Calculated properties

TaAu3Zn2 [P4/mmm] | vdW-DF-C09 | density of states within about 0.2 eV of the Fermi level 0.350 states/eV per atom
tetragonal BaNi$_{2}$P$_{4}$ | LAK | density of states within about 0.2 eV of the Fermi level 0.395 states/eV per atom
Ca2YS3 [P-3m1], +3% uniaxial strain along [0001] | mBEEF | density of states within about 0.2 eV of the Fermi level 0.226 states/eV per atom | energy relative to the unstrained cell 6.157 meV/atom | uniaxial stress, positive in tension 2.876 GPa
tetragonal Pt$_{6}$InGe [P4/mmm] | MVS | density of states within about 0.2 eV of the Fermi level 0.505 states/eV per atom